α-Al2O3 [R-3c], Mn migration by the interstitial mechanism, path: the lowest for long-range travel within one plane, charge +1 by r2SCAN (remark: a change of spin could lower the barrier; a rival form or path lies close; the supercell may bias an open shell's anisotropy; not checked against measurements) → lowest principal value of the elastic dipole difference, saddle point minus orientation-averaged ground state (positive = expansive) 5.1 eV, intermediate principal value of the saddle-point elastic dipole tensor relative to the orientation-averaged ground state (positive = expansive) 16.0 eV, largest eigenvalue of ΔP_ij = P_ij(saddle) − ⟨P_ij(ground state)⟩ averaged over orientations (positive for lattice expansion) 20.2 eV
bond-breaking step Mo(CH₂CHCHCH₂)₃* → Mo(CH₂CHCHCH₂)₂(CH₂CHCCH₂)* + hydrogen adatom on molybdenum (110) with a preadsorbed CH₂CHCHCH₂ density of 1.7 nm⁻², A = 1.75 nm² by r²SCAN+rVV10//rev-vdW-DF2 (remark: the same calculation in rev-vdW-DF2 missed its lab check on clean surfaces' barriers; the clean surface was searched harder than the layer) → transition-state energy relative to that on the clean surface, both referenced to the gas phase 2.72 eV
gas-phase addition reaction Ir[MeC(NMe)2](CO)₂ + CH₃OH → IrH[MeC(NMe)2](CH₃O)(CO)₂, Me-amd: N,N'-dimethylacetamidinate by r²SCAN-D4//ωB97X-D3(BJ) (remark: the same calculation in ωB97M-V missed its lab check on activation energies) → 298 K activation enthalpy for the singlet channel measured from the separated-reactant asymptote 121.4 kJ mol⁻¹
bare W(110), band of the antisymmetric C-H stretch of CH3 bonded to Si and W (2 modes per cell) at the reacting site after the step SiMe3(NMe2) → SiMe3* + NMe2*, 1.1 nm² cell by r²SCAN+rVV10 (remark: not checked against measurements; the product may have lower forms) → IR intensity per cell with the field normal to the surface 0.0 km/mol
Ga_Si near the Si₃N₄/Al₀.₂₅Ga₀.₇₅N heterointerface on the polar faces, 0.8 Å into the amorphous Si3N4 from interface 2, the N face, (000-1), of Al0.25Ga0.75N against Si3N4, at a site bonded to 4 N, Fermi level at the VBM of Al0.25Ga0.75N, against α-Ga and Si by r2SCAN (remark: one site in one model; not checked against measurements) → defect formation energy E_f for q = -1 3.89 eV
Rh(111) (clean), band of the C-C stretch of CH bonded to two C and Co (mixed with the bend of CH bonded to two C and Co; the higher in wavenumber of 2 such; 2 modes per cell) at the reacting site after the step CoCp(CO)2 → Co(C5H5)(CO)* + CO*, simulation cell of 1.0 nm² by PBEsol (remark: the product may have lower forms) → average interatomic distance in the bonds that stretch 1.429 angstrom
Ruddlesden-Popper Ba4Zr3O10, (001) film at -2% biaxial strain, space group Cmce, the ideal Ruddlesden-Popper cell's axes a ≤ b, single domain at 0 K and fixed strain by PBEsol (remark: not checked against measurements; the Ruddlesden-Popper cell can't hold tilts that may lower it) → average static permittivity ⟨ε_s⟩ 36.0, static dielectric constant ε_s normal to the film plane 31.5, static relative permittivity along the a axis 38.2, static dielectric tensor component ε_bb 38.2, total (ionic + electronic) dielectric constant in the c direction 31.5
SiO₂(101) (α-cristobalite, 4.9 single silanols/nm²), reaction O-AlMeCl* + H2O2 → O-AlCl(OOH)* + CH4 (co-reactant's ligand exchange; following O-H* + AlMe2Cl → O-AlMeCl* + CH4; the grafted Al is bonded to one O and one OH of the surface), simulation cell of area 1.63 nm² by HSE06-D3(BJ)//r²SCAN+rVV10 with a CCSD(T) cluster correction (remark: r2SCAN+rVV10 missed its lab check on barriers) → energy barrier relative to the adsorbed reactants 1.27 eV, transition-state energy relative to the separated reactants 0.45 eV, E_a,rev (from adsorbed products) 2.18 eV